Simulation summary

- La2NiSi (Pmc21): r2SCAN incompressibility 65 GPa
- orthorhombic Al₇As₆LiS₂ (Pmc2₁, #26): r2SCAN+rVV10 incompressibility 66 GPa
- MgAl2TeSeS2 (R3m): r2SCAN+rVV10 volumetric mass density 3.42 g/cm³, formation energy with respect to competing phases 21 meV/atom, cohesive energy of the solid 4.10 eV atom⁻¹
- stibnite-type Bi₂S₃: G0W0 with spin-orbit coupling computed electronic band gap 1.49 eV; vs measured: band gap 1.3 eV (direct)
- FeWO4 (Cmmm): r2SCAN+U formation energy -1.96 eV atom⁻¹; vs measured: FeWO4 (ferberite, P2/c): formation enthalpy -1154.8 kJ/mol (298.15 K)
- HfIr3 (Pm-3m): r2SCAN formation energy -0.87 eV atom⁻¹
- NaZr8TaC8Sb2 (P31m): r2SCAN mean atomic volume 15.0 Å³/atom
- monoclinic As₆CoO₂₄Zr₄ (Pc, #7): r2SCAN+U (remark: the magnetic order is undecided) largest atomic magnetic moment 2.55 μB, magnetisation μ_0M 0.06 T, energy of the lowest non-ferromagnetic order relative to the ferromagnetic state 0.0 meV per magnetic atom
- rhombohedral Al₁₈O₃₂Zn₅ (R3m, #160): HSE06 computed electronic band gap 5.51 eV
- triclinic F₂Mg₃N₂Nd₆O₂Se₆ (P1̄, #2): r2SCAN (remark: 4f levels left out) computed minimum direct energy gap 2.85 eV
- tetragonal C₄Pa₃Th (P4/mmm, #123): r2SCAN+rVV10 formation energy -0.50 eV atom⁻¹
- tetragonal AlO₃₂Ti₁₅ (I4̄m2, #119): r2SCAN+U mean atomic volume 11.4 Å³/atom